Calculated properties

According to r²SCAN, Zr2Cd3Ga [Fmmm] has a volume per atom of 20.4 A^3/atom.
At the HSEsol level, CaAl2S4 [I422] (+0.8% uniaxial strain along [100]) (remark: doubtful) shows an orientationally averaged effective hole mass (harmonic average) of 1.028 m₀.
At the SCAN+rVV10 level, FrCsPtH2 [P4/nmm] shows an E_form of -0.39 eV/atom.
According to r²SCAN, Ru2NiAl [Fm-3m] (+0.5% biaxial strain in the (001) plane) has a mass density of 9.357 g/cc, a ⟨dNN⟩ of 2.550 Å, a minimum first-shell distance around Ni of 2.550 Å, a maximum distance from Ni to its first-shell neighbors of 2.550 Å and an out-of-plane strain ε⊥ for the (001) orientation of -0.637 %.
According to r²SCAN, Co6Fe3Al2In [Immm] has a density of states within about 0.4 eV of the Fermi energy of 0.491 states/eV per atom, a degree of spin polarisation around EF of -25.16 % and a highest spin moment of any atom of 2.996 Bohr magnetons.
At the TPSS level, B2 rhodium aluminide [Pm-3m] shows a density of states within about 0.2 eV of the Fermi energy of 0.291 states/eV per atom and an average vF of 5.421 10⁵ m/s.
At the SOGGA level, Mn2SbBi [R-3m] shows a magnetization M of 1.86 μ_B/atom.
At the r2SCAN-L level, CaNi2Sb2 [C2/m] (remark: doubtful: it includes the strain energy of another functional's geometry) shows an E_form of -0.50 eV/atom.
At the PBEsol level, Hf2Ru [I4/mmm] shows a volume per atom of 18.0 A^3/atom.
According to EAM (force field), Ta3W3Mo2 [Immm] (+2.4% uniaxial strain along [001]) has a volume per atom of 16.7 A^3/atom.
At the SevenNet-l3i5 (machine-learned potential) level, Co2InAg3Au4 [Amm2] (remark: not the ground state) shows an E_form of 0.10 eV/atom.
According to HSEsol, ZrTaMo6 [Amm2] has a theoretical energy band gap of 0.00 eV.
According to r²SCAN, HfGa2-type TiAl2 (ε_biax = -2.4% in the (100) plane, all other strains zero) has a ⟨dNN⟩ of 2.677 Å, a minimum first-shell distance around Ti of 2.667 Å and a maximum distance from Ti to its first-shell neighbors of 2.964 Å.
At the r²SCAN level, Rb4AgI5 [Immm] shows a volume per atom of 45.2 A^3/atom.
According to TPSS, MgLaIrGe2 [I-4m2] (+2.4% uniaxial strain along [001]) has a density of states within about 0.2 eV of the Fermi energy of 0.467 states/eV per atom, a ΔE vs. the undeformed cell of 4.571 meV per atom and a σ (uniaxial, tension positive) of 3.098 GPa.
At the HSE06 level, RuCo2Si4 [R-3m] shows a volume per atom of 12.8 A^3/atom.